DFT-PBE predicts that Pb3Zr2TiO9 (space group P3m1) (remark: doubtful: it includes the strain energy of another functional's geometry) has a formation energy of -2.40 eV/atom.

DFT-PBE predicts that the neutral Sn vacancy (V_{Sn}) (site 3 of 4) in SiSn (space group #1) (32-atom cell) has a density of states within about 0.4 eV of the Fermi level of 0.190 states/eV per atom.

revPBE gives SiO2 (space group #33) (remark: doubtful: it includes the strain energy of another functional's geometry) a formation energy of -2.55 eV/atom. In experiments on SiO2 (low-temperature quartz, P3121), the formation enthalpy is -911.5 kJ/mol (298 K).

DFT-PBEsol gives the FeNbO4 (010) surface (space group #65) (10.1 Å film) (remark: not the ground state) a surface energy of 0.37 J/m2.

DFT-r2SCAN gives Sb at a substitutional site (Sb_{Bi}) in rhombohedral Bi (12.5% Sb) (remark: doubtful: differences from other cells or methods may come from unequal k-meshes, smearings or other settings) a lattice constant c of 12.38 Å.

SevenNet-l3i5 (machine-learned potential) gives WMoRu6 (space group #187) a formation energy of -0.09 eV/atom.

optB86b-vdW gives α-SnO (space group P4/nmm) a density of states within about 0.2 eV of the Fermi level of 0.031 states/eV per atom.

DFT (LDA) predicts that the Co (111) surface (space group #225) (8.1 Å film) (remark: doubtful: it includes the strain energy of another functional's geometry) has a surface energy of 2.60 J/m2. In experiments on Co (Fm-3m), the mean surface energy is 1.95 J/m² (solid at melting point).

DFT-PBEsol predicts that the (010) surface of CoNiGeSi (space group Pmc21) (11.6 Å film) has a surface energy of 2.41 J/m2.

rev-vdW-DF2 predicts that a sheet of WMoO6 (space group Amm2) (2 layers) has a cleavage energy of 0.30 J/m2.

DFT-PBEsol predicts that the Ga5PAs2Sb2 (11-20) surface (space group #160) (4.1 Å film) has an ionization potential of 5.11 eV.

DFT-PBEsol gives a neutral Rh vacancy in NdRh2Si2 (space group I4/mmm) (25-atom cell) a density of states within about 0.4 eV of the Fermi level of 0.483 states/eV per atom.